DFT results

SrMgAuAg [R3m] by PET-OMAD-S (machine-learned potential) => lowest optical phonon frequency at Γ (imaginary shown as negative) 76.79 cm⁻¹
Ga4TeSeS2 [Pm] by rVV10 => lowest optical phonon frequency at Γ (imaginary shown as negative) 54.62 cm⁻¹
SrMnF6 [R-3m] by PBEsol => lowest optical phonon frequency at Γ (imaginary shown as negative) -29.73 cm⁻¹
BaNiZnAs2 [I-4m2] by SevenNet-l3i5 (machine-learned potential) => lowest optical phonon frequency at Γ (imaginary shown as negative) -39.39 cm⁻¹
Cd4ZnS4Se [R3m] by PET-MAD-S 1.6 (machine-learned potential) => lowest optical phonon frequency at Γ (imaginary shown as negative) 27.50 cm⁻¹
TaSnS4 [C2/m] by rVV10 => lowest optical phonon frequency at Γ (imaginary shown as negative) -55.53 cm⁻¹
Ti4TaRu5 [P4/mmm] by PBEsol => lowest optical phonon frequency at Γ (imaginary shown as negative) 61.63 cm⁻¹
TiMoC [R3m] by PBEsol => lowest optical phonon frequency at Γ (imaginary shown as negative) 220.0 cm⁻¹